| Crystal | Symmetry | Case | Theory | Remark | Relative decrease in lattice thermal conductivity κL at 300 K [%] | 300 K thermal resistivity rise due to defects [m K/kW] |
|---|---|---|---|---|---|---|
| 3C-SiC | F-43m | Be_C defect, 1×10^20 uncharged defects per cm³, each with 2 unpaired electrons | PBEsol (partly with r²SCAN force constants) + T-matrix and Boltzmann transport | the same calculation in r2SCAN missed its lab check; leaves out scattering by the defect's spin or reorientation; may not be converged in the phonon mesh; from a small supercell, whose images affect the defect strongly | 71 | 5.1 |